DFT results

r²SCAN gives niobium metal (Nb) in Im3̄m (fully relaxed (110)[11̄0] shear deformation) a length of the most stretched Nb–Nb bond at 0% shear strain of 3.303 Å, a length of the most stretched Nb–Nb bond at 1.4% shear strain of 3.326 Å and a length of the most stretched Nb–Nb bond at 3.5% shear strain of 3.359 Å.